Computed values

β-Si3N4(0001) with 6.0 F per nm² alongside 6.0 NH per nm², recoil ejection of SiF from the surface, kick 50° from the outward normal at a random open azimuth to the group SiF as a whole, which has 3 Si-N bonds to the surface and whose Si lies 1.28 Å below the highest atom, 1.50 nm² cell at 0 K; r2SCAN meta-GGA; mean Si-N bond length between it and the substrate before the kick 1.71 angstrom; initial Si-F bond length within the group 1.60 angstrom; net Bader charge on the group before the kick 2.27 e; initial Bader charge of the Si recoil atom 3.13 e; average net atomic charge (Bader) per N atom bonded to it before the recoil is applied -2.20 e